First-principles data

When Hf<sub>3</sub>SnC in Pm-3m, cubic is calculated with optB88-vdW, the mean density of states in a window of roughly ±0.2 eV centred on E<sub>F</sub> is 0.756 states/eV per atom, the Voigt–Reuss–Hill shear modulus is 14.43 GPa, the VRH Young's modulus is 41.91 GPa, the elastic constant C<sub>11</sub> is 177.4 GPa, the elastic constant C<sub>12</sub> is 129.2 GPa and the elastic constant C<sub>44</sub> is 10.11 GPa.